With HSE06, we obtain for CuZn2FeO4 (P-3m1) a ΔEf of -1.39 eV atom⁻¹.

Calculations on LaInGa2O6 (C2/c, #15) with r2SCAN+rVV10 yield a density of 6.17 g/cm³, an energy above the lowest-energy combination of other phases of 9 meV/atom and a cohesive energy per atom of 5.53 eV atom⁻¹.

With r2SCAN, we obtain for Y2SbTe2 (Ibam, #72) a density of 5.86 g/cm³, an energy above the lowest-energy combination of other phases of 81 meV/atom, a cohesive energy per atom of 4.50 eV atom⁻¹ and a N(EF) of 0.08 per eV per atom.

With r2SCAN+rVV10, we obtain for Cu5TeS4 (P-1, #2) a volume of 18.0 Å³ per atom.

Calculations on AuTaWTe5 (C2/m, #12) with r2SCAN+rVV10 yield a net spin moment of 0.00 μB/atom.

With derived from G₀W₀@HSE06, we obtain for SiAs9 (C2/m, #12) (start: HSE06) a one-shot GW bandgap correction ΔEg on top of HSE06 of 0.53 eV.

Calculations on HfNi4As4 (Pm, #6) with r2SCAN+rVV10 yield a volume of 14.9 Å³ per atom.

With r2SCAN, we obtain for Cu2Ga (R-3m, #166) (no spin) a density of 8.25 g/cm³, a cohesive energy per atom of 3.60 eV atom⁻¹ and a N(EF) of 0.265 per eV per atom.

With PBEsol, we obtain for VPd5Te2 (I4/mmm, #139) a density of 9.60 g/cm³, an energy above the lowest-energy combination of other phases of 38 meV/atom and a N(EF) of 0.56 per eV per atom.

With r2SCAN+rVV10, we obtain for FeIrGa (Imm2) a volume of 13.5 Å³ per atom.

Calculations on Ga3Br5 (Cm) with r2SCAN+rVV10 yield a ΔEf of -0.76 eV atom⁻¹.

Calculations on Cu2HfO3 (P-1) with r2SCAN yield a volume of 12.0 Å³ per atom.

With the learned potential PET-MAD, at its own relaxed structure and not DFT's, we obtain for Be2GeO4 (I-42d, #122) a volume V after geometry optimisation with a machine-learned force field of 8.65 Å³ per atom, a MLFF-predicted E_form after MLFF relaxation of -2.445 eV atom⁻¹ and a formation energy with respect to competing phases, with relaxations and energies from the same ML interatomic potential of 58 meV/atom.

Calculations on Pb2SbF (R-3m) with r2SCAN+rVV10 yield a bulk modulus K of 51 GPa.

Calculations on Th14Hf7TiO44 (P1) (element: O) with r2SCAN, initial state alone yield a mean initial-state EB(O 1s) of 526.21 eV and a largest initial-state O 1s core-level shift between any two sites of 0.52 eV.

Calculations on V2CS2 (R-3m, #166) with r2SCAN yield a density of 4.19 g/cm³, an energy above the lowest-energy combination of other phases of 256 meV/atom, a cohesive energy per atom of 5.37 eV atom⁻¹ and a N(EF) of 0.22 per eV per atom.

With r2SCAN+U, we obtain for CsMgCrF6 (Imma, #74) a computed lowest direct bandgap of 3.32 eV.

With r2SCAN, we obtain for Pd3Ge2O5 (Cmmm, #65) a maximum on-site magnetic moment of 0.21 μ_B, a saturation magnetization of 0.00 T, a magnitude of the spin polarization at the Fermi level of 0.00 % and an energy of the lowest non-ferromagnetic order relative to the ferromagnetic state of -6 meV per magnetic atom.

With r2SCAN+rVV10, we obtain for Hg2PoTe(001) surface (Pbam, #55) an E_surf of 0.25 J m⁻².

With r2SCAN, we obtain for Cu3RuO4 (P-1, #2) a ΔEf of -0.81 eV atom⁻¹.

With r2SCAN+rVV10, we obtain for AuAl2TiS5 (P3m1, #156) a ΔEf of -1.10 eV atom⁻¹.

Calculations on Sc2WO5 (C2/m, #12) with r2SCAN yield a computed energy gap of 0.48 eV.

With r2SCAN+U, we obtain for vanadium dioxide(B) (C2/m, #12) a shear modulus G of 63 GPa and a Young's modulus E of 169 GPa.

With r2SCAN+rVV10, we obtain for MgBeS2 (Pnma, #62) a ΔEf of -1.34 eV atom⁻¹.